Computed values

Within DD-PBE0 on HSE06 geometries, a hydrogen–chlorine defect pair (H_i–Cl_C) in 4H-SiC in P6_3mc, #186 (4H polytype, charge +1, spin 1/2, on the quasi-cubic site of C, about C1 symmetry, nucleus: H with 1 Si at 1.47 Å, part of the defect, 5.31 Å from the atom with the most spin) is found to have a ¹H isotropic hyperfine coupling constant of 5.68 MHz, a ¹H dipolar hyperfine coupling T (A∥ = a_iso + 2T) of 0.28 MHz and a site spin magnetisation (Voronoi-cell integration) of 0.003 electrons.

Interstitial H next to interstitial N in wurtzite GaN in P63mc (charge +1, spin 1/2, about C1 symmetry, nucleus: H with 1 N at 1.03 Å, part of the defect, 1.92 Å from the atom with the most spin) was studied in DD-PBE0 on HSE06 geometries, where its ¹H isotropic hyperfine coupling constant equals -13.5 MHz, its ¹H dipolar hyperfine coupling T (A∥ = a_iso + 2T) equals 8.54 MHz and its site spin magnetisation (Voronoi-cell integration) equals 0.014 electrons.

A hydrogen interstitial in ferroelectric orthorhombic HfO2 (charge 0, spin 1/2, about C1 symmetry, nucleus: H with 1 O at 1.05 Å and 3 Hf at 2.30 to 2.54 Å, part of the defect and with the most spin) was studied in PBEsol on HSE06 geometries (remark: this charge is never the stable one; the electron may be partly the host's own), where its ¹H isotropic hyperfine coupling constant equals 63.6 MHz, its ¹H dipolar hyperfine coupling T (A∥ = a_iso + 2T) equals 18.3 MHz and its site spin magnetisation (Voronoi-cell integration) equals 0.251 electrons.

A hydrogen–germanium defect pair (H_i–Ge_Si) in quartz (SiO2) in P3_221, #154 (charge 0, spin 1/2, about C1 symmetry, nucleus: H with 1 O at 0.97 Å, part of the defect, 2.79 Å from the atom with the most spin) was studied in HSE06 (remark: this charge is never the stable one), where its ¹H isotropic hyperfine coupling constant equals 0.12 MHz, its ¹H dipolar hyperfine coupling T (A∥ = a_iso + 2T) equals 1.64 MHz and its site spin magnetisation (Voronoi-cell integration) equals 0.002 electrons.